* orthorhombic nickel germanide(100) surface, 5.3 Å thick film: SevenNet-l3i5 (machine-learned potential) surface energy 1.14 J/m²
* TaTiRu2 (P4/mmm), (110) surface, 6.5 Å film: PET-OMat-S (machine-learned potential) surface energy 2.28 J/m²
* O'3-NaNiO2 (C2/m), (100) surface, 10.0 Å film: GGA-PBEsol surface energy 0.95 J/m²
* trigonal ordered Ga0.5Al0.5N(11-20) surface (No. 156), 4.7 Å thick film: PBE+D3 (remark: doubtful: it includes the strain energy of another functional's geometry) surface energy 2.33 J/m²
* trigonal Zn3S2Se(11-20) surface (No. 156), 7.7 Å thick film: PBE+D3(BJ) (remark: doubtful: it includes the strain energy of another functional's geometry) surface energy 0.60 J/m²
* cubic GaFe(110) surface (No. 221), 8.1 Å thick film: PET-OMat-S (machine-learned potential) surface energy 0.93 J/m²
* monoclinic In3Sc2YN6(100) surface (No. 12), 13.9 Å thick film: SevenNet-l3i5+D3(BJ) (machine-learned potential) surface energy 1.34 J/m²
* monoclinic AlSc2N3(001) surface (No. 12), 11.8 Å thick film: GGA-PBE surface energy 1.89 J/m²
* zinc-blende GaN (F-43m), (110) surface, 9.6 Å film: BLYP surface energy 1.51 J/m²
* monoclinic ordered Hf0.5Ti0.5O2(001) surface (No. 13), 5.1 Å thick film: GGA-PBEsol (remark: doubtful: it includes the strain energy of another functional's geometry) surface energy 1.28 J/m²
* rhombohedral ordered Ga0.6Al0.4As0.4Sb0.6(11-20) surface (No. 160), 6.4 Å thick film: PET-MAD-S 1.6 (machine-learned potential) surface energy 0.66 J/m²
* tetragonal rhodium dioxide(110) surface (No. 136), 6.3 Å thick film: MACE-MPA-0 (machine-learned potential) surface energy 0.79 J/m²
* zinc-blende gallium phosphide(110) surface (No. 216), 5.8 Å thick film: MS2 (remark: doubtful: it includes the strain energy of another functional's geometry) surface energy 0.93 J/m²; vs experiment: surface energy = 1.5 J/m² (single crystal, (110) face, indentation bend fracture)
* β-Ge3N4 (P63/m), (0001) surface, 4.7 Å film: PET-OMAD-S (machine-learned potential) surface energy 2.17 J/m²
* rock-salt rubidium chloride(001) surface (No. 225), 19.6 Å thick film: GGA-PBEsol surface energy 0.12 J/m²
* ilmenite-type magnesium metastannate(11-20) surface, 10.6 Å thick film: GGA-PBEsol surface energy 1.61 J/m²
* rock-salt YN (Fm-3m), (110) surface, 5.2 Å film: GGA-PBEsol (remark: doubtful: it includes the strain energy of another functional's geometry) surface energy 2.69 J/m²
* zinc-blende AlP (F-43m), (110) surface, 5.8 Å film: MACE-MPA-0 (machine-learned potential) surface energy 0.84 J/m²
* monoclinic ordered In0.5Ga0.5As(010) surface (No. 8), 10.5 Å thick film: PET-OMat-S (machine-learned potential) surface energy 0.47 J/m²
* cubic PtHfSi(110) surface (No. 216), 4.3 Å thick film: PET-OMAD-S (machine-learned potential) surface energy 2.08 J/m²
* TaNbC (P3m1), (11-20) surface, 7.8 Å film: PET-OMat-S (machine-learned potential) surface energy 3.08 J/m²
* C54 titanium disilicide(001) surface, 10.6 Å thick film: PW91 (remark: doubtful: it includes the strain energy of another functional's geometry) surface energy 1.81 J/m²
* orthorhombic ordered PtGe0.5Si0.5(100) surface (No. 31), 5.4 Å thick film: GGA-PBEsol surface energy 1.53 J/m²
* Al2Cd (I4/mmm), (100) surface, 10.6 Å film: PW91 (remark: doubtful: it includes the strain energy of another functional's geometry) surface energy 0.61 J/m²